Simulation summary

r2SCAN run on Ag₄SiGeSe₂Te₄ [Cm] finished: E_mix (ref. Ag₂GeSeTe₂ and Ag₂SiSeTe₂, both Cmc21) = -1.265 meV per atom